Computed values

* cubic yttrium oxide [Ia-3], substitutional nitrogen impurity at the oxygen site (N_O), charge +3, spin 1, about C1 symmetry, nucleus: Y with 5 O at 2.15 to 2.38 Å and 1 N at 2.45 Å, 2.45 Å from the atom with the most spin: PBEsol on HSE06 geometries (remark: this charge is never the stable one; the isotropic part lacks core polarization) isotropic part of the ⁸⁹Y hyperfine tensor 2.57 MHz, ⁸⁹Y uniaxial hyperfine constant (A∥ − a_iso)/2 -2.44 MHz
* α-alumina, substitutional yttrium impurity at the aluminum site (Y_Al), charge +1, spin 1/2, about C1 symmetry, nucleus: Y with 8 O at 2.06 to 3.07 Å, part of the defect, 4.19 Å from the atom with the most spin: DD-PBE0 on HSE06 geometries (remark: the isotropic part lacks core polarization) isotropic part of the ⁸⁹Y hyperfine tensor -8.48 MHz, ⁸⁹Y uniaxial hyperfine constant (A∥ − a_iso)/2 -2.60 MHz